Simulation summary

gallium(III) arsenide (GaAs), Ga(As)-Ga(As) associate, charge -1, spin 1/2, about C1 symmetry, nucleus: As with 4 Ga at 2.45 to 2.49 Å, 4.14 Å from the atom with the most spin by DFT-HSE06 (remark: sensitive to the k-mesh; the isotropic part lacks core polarization; in a test radical the isotropic part was over 25% off the all-electron value) => A_iso(⁷⁵As) 31.1 MHz, b(⁷⁵As) (anisotropic hf term, A∥ = a + 2b) 16.6 MHz